Calculated properties

Calculations on a neutral O interstitial defect (O_i) in TaB (Fm-3m) (32-atom cell, Ta-rich growth conditions) with PBEsol yield a formation energy of 1.3 eV.

With SevenNet-0 (machine-learned potential), we obtain for neutral interstitial Pt (Pt_i) in CdPtF6 (R-3) (32-atom simulation cell, with respect to the elemental phases) a formation energy of 2.3 eV.

Calculations on a neutral O vacancy in LaNbO4 (I41/a) (24-atom cell, from the pure elements) with PBEsol yield a formation energy of 6.1 eV.

Calculations on a neutral Ge vacancy (V_Ge) in full-Heusler LiPd2Ge (32-atom simulation cell, with respect to the elemental phases) with r2SCAN (remark: doubtful) yield a formation energy of 2.0 eV.